PdSi (Pnma), free-standing 0.57 nm diameter [010] nanowire, 6 atoms per repeat, as Pd3Si3, 300 K, current along the wire
functional: PBEsol + non-self-consistent spin-orbit coupling on rescaled r2SCAN geometries
remark: not checked against measurements; very sensitive to the Fermi level
ballistic Landauer conductance: 1.33 G₀
Sharvin conductance per unit area: 0.405 ×10¹⁵ S/m²
conductance per unit cross section relative to bulk in the ballistic limit: 0.822
electrical conductivity normalized to the bulk value for the same constant relaxation time: 0.416